First-principles data

1. HgCu₂SiTeS₃ (#8), interstitial Li (Liᵢ): a hydrogen-like model (on r2SCAN's band mass) (remark: a hydrogen-like estimate) donor ionization energy ΔE_D from the conduction band edge 0.01 eV, deepest defect energy level (above the VBM or below the CBM, whichever is closer) 0.01 eV
2. La3GaO6 (Cmc21), interstitial Ar: r2SCAN, against HSE06's band edges donor ionization energy ΔE_D from the conduction band edge 4.17 eV, acceptor level above the VBM 4.40 eV, deepest defect energy level (above the VBM or below the CBM, whichever is closer) 1.31 eV
3. ZnHg₃S₄ (#215), interstitial Li (Liᵢ): a hydrogen-like model (on r2SCAN+rVV10's band mass) (remark: a hydrogen-like estimate) donor ionization energy ΔE_D from the conduction band edge 0.00 eV, deepest defect energy level (above the VBM or below the CBM, whichever is closer) 0.00 eV
4. GeSiS₄ (#82), Co incorporated on the Ge sublattice (Co_{Ge}): r2SCAN, against HSE06's band edges donor ionization energy ΔE_D from the conduction band edge 2.92 eV, acceptor level above the VBM 1.35 eV, deepest defect energy level (above the VBM or below the CBM, whichever is closer) 1.35 eV
5. Al₂Cu₂TeS₃ (#5), interstitial N (Nᵢ): r2SCAN, against HSE06's band edges donor ionization energy ΔE_D from the conduction band edge 2.24 eV, acceptor level above the VBM 1.30 eV
6. Ga₃CuAs₂Te₂ (#115), interstitial Ag (Agᵢ): a hydrogen-like model (on r2SCAN+rVV10's band mass) (remark: a hydrogen-like estimate) donor ionization energy ΔE_D from the conduction band edge 0.01 eV, deepest defect energy level (above the VBM or below the CBM, whichever is closer) 0.01 eV
7. MgHgSi2As4 (I-4), interstitial Ar: r2SCAN, against HSE06's band edges donor ionization energy ΔE_D from the conduction band edge 0.57 eV, deepest defect energy level (above the VBM or below the CBM, whichever is closer) 0.57 eV
8. SiC₂N₄ (#224), interstitial S (Sᵢ): r2SCAN, against HSE06's band edges donor ionization energy ΔE_D from the conduction band edge 4.31 eV, acceptor level above the VBM 2.66 eV, deepest defect energy level (above the VBM or below the CBM, whichever is closer) 2.66 eV
9. Nb₃TaLi₄O₁₂ (#146), Ti incorporated on the Nb sublattice (Ti_{Nb}): r2SCAN, against HSE06's band edges donor ionization energy ΔE_D from the conduction band edge 3.80 eV, acceptor level above the VBM 1.23 eV, deepest defect energy level (above the VBM or below the CBM, whichever is closer) 1.23 eV, peak emission energy E_em of the defect 2.72 eV, classical capture barrier height in the configuration coordinate diagram 1.46 eV
10. L-Ta₃LiO₈, vanadium incorporated on the Ta sublattice: r2SCAN, against HSE06's band edges donor ionization energy ΔE_D from the conduction band edge 4.27 eV, acceptor level above the VBM 3.25 eV, deepest defect energy level (above the VBM or below the CBM, whichever is closer) 1.95 eV
11. hexagonal CdTe (#186), interstitial Br (Brᵢ): r2SCAN, against HSE06's band edges donor ionization energy ΔE_D from the conduction band edge 0.85 eV, acceptor level above the VBM 0.70 eV, deepest defect energy level (above the VBM or below the CBM, whichever is closer) 0.70 eV
12. AlIn₂N₃ (#36), Co incorporated on the In sublattice (Co_{In}): r2SCAN, against HSE06's band edges donor ionization energy ΔE_D from the conduction band edge 1.18 eV, acceptor level above the VBM 1.83 eV, deepest defect energy level (above the VBM or below the CBM, whichever is closer) 0.88 eV
13. zinc-blende SiC, interstitial Mg (Mgᵢ): a hydrogen-like model (on r2SCAN's band mass) (remark: a hydrogen-like estimate) donor ionization energy ΔE_D from the conduction band edge 0.04 eV, deepest defect energy level (above the VBM or below the CBM, whichever is closer) 0.17 eV
14. cubic BaZrO3 (Pm-3m), interstitial Mg: a hydrogen-like model (on r2SCAN's band mass) (remark: a hydrogen-like estimate) donor ionization energy ΔE_D from the conduction band edge 0.00 eV, deepest defect energy level (above the VBM or below the CBM, whichever is closer) 0.01 eV
15. 4H-SnS2 (P63mc), Rh on Sn's site: r2SCAN+rVV10, against HSE06's band edges donor ionization energy ΔE_D from the conduction band edge 1.58 eV, acceptor level above the VBM 0.81 eV, deepest defect energy level (above the VBM or below the CBM, whichever is closer) 0.81 eV, peak emission energy E_em of the defect 1.05 eV, classical capture barrier height in the configuration coordinate diagram 0.95 eV
16. Ti₃Sr₄O₁₀ (#139), Sb incorporated on the Ti sublattice (Sb_{Ti}): a hydrogen-like model (on r2SCAN's band mass) (remark: a hydrogen-like estimate) donor ionization energy ΔE_D from the conduction band edge 0.00 eV, deepest defect energy level (above the VBM or below the CBM, whichever is closer) 0.00 eV